Computed values

A neutral Sn atom on Ga's site in clean GaAs(111)B-2×2 (1.66 nm² cell) was studied in RPBE//r2SCAN+rVV10 (remark: r2SCAN+rVV10 missed its lab check), where its segregation energy from the sixth atomic layer to the second atomic layer, negative if favourable equals -0.26 eV and its ΔE(6→4), negative when favorable equals -0.08 eV.
Within HSE06-D3(BJ)//r2SCAN+rVV10, a neutral S atom on Si's site in Cl-passivated Si(110) (1.25 nm² cell) (remark: r2SCAN+rVV10 missed its lab check; includes a rearrangement of the surface; includes the strain of a crowded layer; its electronic state is in doubt) is found to have a segregation energy from the sixth atomic layer to the second atomic layer, negative if favourable of -0.15 eV, a ΔE(6→4), negative when favorable of 0.00 eV and a segregation energy from the sixth layer to the top layer, with the top-layer site's Cl leaving as ½ Cl<sub>2</sub> (negative if favorable) of -0.41 eV.